DFT results

crystal, space group, functional, remark, result
In1 Lu1 O7 Si2, C2, LDA, -, vL (polycrystal) 6.562 km/s; transverse elastic wave velocity in the polycrystal 3.332 km/s; Debye temperature (elastic) 485.7 K
Sr3Ca2Bi2O2, P-4m2, MACE-MPA-0 (machine-learned potential), without LO-TO splitting, ω_max(Γ) 391 cm-1